With BEEF-vdW on rescaled rev-vdW-DF2 geometries, we obtain for substitutional Pt at the Ni site 0.5 Å below the Ni/Si-terminated NiSi(111) surface (axes chosen so that b < a < c) (remark: the same calculation in rev-vdW-DF2 missed its lab check on pure metals) an E_f(Pt_Ni) vs. solid Pt and FM bulk Ni of -0.48 eV and a segregation energy ΔE_seg referenced to a like site 4.0 Å beneath the surface (negative values favour this site) of -0.35 eV.

With r2SCAN+rVV10 on rescaled rev-vdW-DF2 geometries, we obtain for B-doped stepped Ir(211) (one dopant atom on the Ir site 0.7 Å below the surface) (B shifts off the site during geometry optimization) (remark: the same calculation in rev-vdW-DF2 missed its lab check on pure metals) a substitution energy of B for Ir (B referenced to gas-phase BH₃ minus 3/2 H₂, Ir to solid Ir) of -0.38 eV and a segregation energy ΔE_seg referenced to a like site 4.6 Å beneath the surface (negative values favour this site) of -1.02 eV.

With RPBE on rescaled rev-vdW-DF2 geometries, we obtain for the P_Ti defect 4.7 Å beneath the Si-terminated (111) surface of C54-TiSi₂ (lattice constants ordered a < b < c) (remark: the same calculation in rev-vdW-DF2 missed its lab check on pure metals; the clean surface is partly reconstructed) a substitution energy of P for Ti (P referenced to gas-phase PH₃ minus 3/2 H₂, Ti to solid Ti) of 4.02 eV.

Calculations on Sb in place of one Pt atom 2.3 Å below the Pt(111) surface with RPBE on rescaled rev-vdW-DF2 geometries (remark: the same calculation in rev-vdW-DF2 missed its lab check on pure metals) yield a substitution energy of Sb for Pt (Sb referenced to gas-phase SbH₃ minus 3/2 H₂, Pt to solid Pt) of -1.96 eV and a segregation energy ΔE_seg referenced to a like site 4.6 Å beneath the surface (negative values favour this site) of -0.33 eV.

Calculations on Ir on Ta's site in amorphous TaC (mean over sites) with r2SCAN (remark: not checked against measurements; a learned potential made the glass) yield a substitutional defect formation energy (bulk Ir and bulk Ta reservoirs) of 1.97 eV.

With r2SCAN+rVV10 on rescaled rev-vdW-DF2 geometries, we obtain for one gallium atom incorporated in delta-phase Ni₂Si at the silicon lattice site 0.6 Å below the (100) surface terminated by nickel (axes chosen so that b < a < c) (remark: the same calculation in rev-vdW-DF2 missed its lab check on pure metals; the clean slab may be magnetic) a substitution energy of Ga for Si (Ga referenced to gas-phase GaH₃ minus 3/2 H₂, Si to solid Si) of -0.98 eV.

With r2SCAN+rVV10 on rescaled rev-vdW-DF2 geometries, we obtain for a single bromine solute atom on a substitutional site 2.1 Å below the (110) surface of molybdenum (remark: the same calculation in rev-vdW-DF2 missed its lab check on pure metals) an incorporation energy of Br in place of Mo (Br supplied by gaseous HBr minus ½ H₂, displaced atom going to crystalline Mo) of 4.11 eV and a segregation energy ΔE_seg referenced to a like site 4.4 Å beneath the surface (negative values favour this site) of 0.24 eV.

With rev-vdW-DF2, we obtain for substitutional Ti on one Si site 4.4 Å below the Si-terminated (112) surface of tetragonal WSi₂ (remark: this method missed its lab check on pure metals) a substitution energy of Ti for Si relative to bulk Ti and bulk Si of 0.55 eV.

With r2SCAN+rVV10 on rescaled rev-vdW-DF2 geometries, we obtain for Al in place of one Ni atom 2.1 Å below the Al/Ni-terminated NiAl(110) surface (remark: the same calculation in rev-vdW-DF2 missed its lab check on pure metals) an E_f(Al_Ni) vs. solid Al and FM bulk Ni of 1.26 eV and a segregation energy ΔE_seg referenced to a like site 4.2 Å beneath the surface (negative values favour this site) of -0.43 eV.

With r2SCAN+rVV10 on rescaled rev-vdW-DF2 geometries, we obtain for Cl in place of one Al atom 2.2 Å below the Al/Ir-terminated IrAl(110) surface (remark: the same calculation in rev-vdW-DF2 missed its lab check on pure metals) an incorporation energy of Cl in place of Al (Cl supplied by gaseous HCl minus ½ H₂, displaced atom going to crystalline Al) of 6.58 eV and a segregation energy ΔE_seg referenced to a like site 4.4 Å beneath the surface (negative values favour this site) of -1.31 eV.

Calculations on P in place of one N atom 4.8 Å below the N-terminated ε-TaN(10-11) surface with r2SCAN+rVV10 on rescaled rev-vdW-DF2 geometries (remark: the same calculation in rev-vdW-DF2 missed its lab check on pure metals) yield a substitution energy (P taken from gaseous PH3 minus 3/2 H2, N returned to gaseous NH3 minus 3/2 H2) of 3.27 eV.

Calculations on a single iodine solute atom on a substitutional site 1.8 Å below the (100) surface of rhodium with r2SCAN+rVV10 on rescaled rev-vdW-DF2 geometries (remark: the same calculation in rev-vdW-DF2 missed its lab check on pure metals; metastable, as the impurity lies over 1 eV lower away from the site) yield an incorporation energy of I in place of Rh (I supplied by gaseous HI minus ½ H₂, displaced atom going to crystalline Rh) of 2.06 eV and a segregation energy ΔE_seg referenced to a like site 3.7 Å beneath the surface (negative values favour this site) of -0.38 eV.

With rev-vdW-DF2, we obtain for one oxygen atom incorporated in MnP-type RhSi at the silicon lattice site 2.6 Å below the (011) surface terminated by silicon (off-site relaxation of O, indices for a cell with b < a < c) (remark: this method missed its lab check on pure metals) a formation energy of substitutional O on the Si site relative to H₂O(g) − H₂(g) and Si(s) of 4.15 eV and a segregation energy ΔE_seg referenced to a like site 4.2 Å beneath the surface (negative values favour this site) of 0.28 eV.

With RPBE on rescaled rev-vdW-DF2 geometries, we obtain for Al in place of one Ni atom 5.2 Å below the ferromagnetic Ni(100) surface (remark: the same calculation in rev-vdW-DF2 missed its lab check on pure metals) an E_f(Al_Ni) vs. solid Al and FM bulk Ni of -1.52 eV.

Calculations on Ge in place of one Si atom 5.3 Å below the Si-terminated ZrSi2(021) surface (axes c < a < b) with rev-vdW-DF2 (remark: this method missed its lab check on pure metals) yield a substitution energy of Ge for Si relative to bulk Ge and bulk Si of 0.08 eV.

Calculations on substitutional Ta at the Al site 4.1 Å below the Al/Co-terminated CoAl(110) surface with BEEF-vdW on rescaled rev-vdW-DF2 geometries (remark: the same calculation in rev-vdW-DF2 missed its lab check on pure metals) yield a substitution energy of Ta for Al relative to bulk Ta and bulk Al of 0.75 eV.

Calculations on substitutional C at the Ru site 0.2 Å below the Ru/Si-terminated (110) surface of CsCl-type RuSi (C shifts off the site during geometry optimization) with r2SCAN+rVV10 on rescaled rev-vdW-DF2 geometries (remark: the same calculation in rev-vdW-DF2 missed its lab check on pure metals) yield a ΔE for host + CH₄(g) → host with C in place of one Ru + 2 H₂(g) + Ru(s) of 4.02 eV and a segregation energy ΔE_seg referenced to a like site 4.2 Å beneath the surface (negative values favour this site) of -1.51 eV.

Calculations on a single antimony solute atom on a substitutional site 2.2 Å below the (110) surface of tungsten with RPBE on rescaled rev-vdW-DF2 geometries (remark: the same calculation in rev-vdW-DF2 missed its lab check on pure metals) yield a substitution energy of Sb for W (Sb referenced to gas-phase SbH₃ minus 3/2 H₂, W to solid W) of 1.40 eV and a segregation energy ΔE_seg referenced to a like site 4.4 Å beneath the surface (negative values favour this site) of 0.19 eV.

Calculations on Br in place of one Si atom 3.0 Å below the Si-terminated NiSi2(111) surface with BEEF-vdW on rescaled rev-vdW-DF2 geometries (remark: the same calculation in rev-vdW-DF2 missed its lab check on pure metals) yield an incorporation energy of Br in place of Si (Br supplied by gaseous HBr minus ½ H₂, displaced atom going to crystalline Si) of 3.30 eV and a segregation energy ΔE_seg referenced to a like site 4.6 Å beneath the surface (negative values favour this site) of -0.11 eV.

With r2SCAN+rVV10 on rescaled rev-vdW-DF2 geometries, we obtain for bromine replacing one host atom in the outermost plane of the niobium (110) surface (Br shifts off the site during geometry optimization) (remark: the same calculation in rev-vdW-DF2 missed its lab check on pure metals; metastable, as the impurity lies lower away from the site) an incorporation energy of Br in place of Nb (Br supplied by gaseous HBr minus ½ H₂, displaced atom going to crystalline Nb) of -1.66 eV and a segregation energy ΔE_seg referenced to a like site 4.6 Å beneath the surface (negative values favour this site) of -3.23 eV.

With r2SCAN+rVV10 on rescaled rev-vdW-DF2 geometries, we obtain for In in place of one Mo atom 0.6 Å below the Si-terminated Mo3Si(110) surface (remark: the same calculation in rev-vdW-DF2 missed its lab check on pure metals) a substitution energy of In for Mo (In referenced to gas-phase InH₃ minus 3/2 H₂, Mo to solid Mo) of -1.28 eV and a segregation energy ΔE_seg referenced to a like site 4.1 Å beneath the surface (negative values favour this site) of -2.11 eV.

Calculations on Sn in place of one Ru atom 0.7 Å below the Ru(10-10) surface (Sn relaxes off the site) with r2SCAN+rVV10 on rescaled rev-vdW-DF2 geometries (remark: the same calculation in rev-vdW-DF2 missed its lab check on pure metals) yield a substitution energy E_sub (Sn from solid α-Sn, Ru to solid Ru) of -1.45 eV and a segregation energy ΔE_seg referenced to a like site 4.6 Å beneath the surface (negative values favour this site) of -2.20 eV.

Calculations on S_Al in Al₃Ti(110) (Al-terminated, top-plane site) with rev-vdW-DF2 (remark: this method missed its lab check on pure metals) yield a formation energy of substitutional S on the Al site relative to H₂S(g) − H₂(g) and Al(s) of -1.22 eV.

With RPBE on rescaled rev-vdW-DF2 geometries, we obtain for one W atom filling a single Si vacancy 4.4 Å beneath the Co/Si-terminated (100) facet of CoSi (remark: the same calculation in rev-vdW-DF2 missed its lab check on pure metals; the clean slab may be magnetic) a substitution energy of W for Si relative to bulk W and bulk Si of 2.09 eV.

With RPBE on r2SCAN geometries, we obtain for Si at an Ta site in a-Ta₅₀N₃₂O₁₈ (averaged over sites) (remark: not checked against measurements; a learned potential made the glass) a substitutional defect formation energy (bulk Si and bulk Ta reservoirs) of 1.23 eV.

With r2SCAN, we obtain for Mo at an W site in a-W₃₆Si₁₄N₅₀ (averaged over sites) (remark: not checked against measurements; a learned potential made the glass) a substitutional defect formation energy (bulk Mo and bulk W reservoirs) of -0.34 eV.

With PBEsol on r2SCAN geometries, we obtain for Hf at an W site in a-W₂N (averaged over sites) (remark: not checked against measurements; a learned potential made the glass) a substitutional defect formation energy (bulk Hf and bulk W reservoirs) of -0.70 eV.

Calculations on substitutional I on one Si site 4.4 Å below the Si-terminated (112) surface of tetragonal MoSi₂ with RPBE on rescaled rev-vdW-DF2 geometries (remark: the same calculation in rev-vdW-DF2 missed its lab check on pure metals) yield an incorporation energy of I in place of Si (I supplied by gaseous HI minus ½ H₂, displaced atom going to crystalline Si) of 4.38 eV.

Calculations on a single silver solute atom on a substitutional site 3.6 Å below the (100) surface of copper with rev-vdW-DF2 (remark: this method missed its lab check on pure metals) yield a substitution energy of Ag for Cu relative to bulk Ag and bulk Cu of 0.40 eV and a segregation energy ΔE_seg referenced to a like site 5.4 Å beneath the surface (negative values favour this site) of 0.00 eV.

With RPBE on r2SCAN geometries, we obtain for B on Ti's site in amorphous TiN (mean over sites) (remark: not checked against measurements; a learned potential made the glass) a substitutional defect formation energy (bulk B and bulk Ti reservoirs) of 2.53 eV.

Calculations on Al at an W site in a-Ni₅₅W₄₅ (averaged over sites) with PBEsol on r2SCAN geometries (remark: not checked against measurements; a learned potential made the glass; only 1 site gave a value) yield a substitutional defect formation energy (bulk Al and bulk W reservoirs) of -0.55 eV.

Calculations on Zn substituting for one Nb atom at a depth of 3.3 Å in Si-terminated NbSi₂(101̄2) with RPBE on rescaled rev-vdW-DF2 geometries (remark: the same calculation in rev-vdW-DF2 missed its lab check on pure metals) yield a substitution energy of Zn for Nb relative to bulk Zn and bulk Nb of 3.11 eV and a segregation energy ΔE_seg referenced to a like site 4.1 Å beneath the surface (negative values favour this site) of -0.46 eV.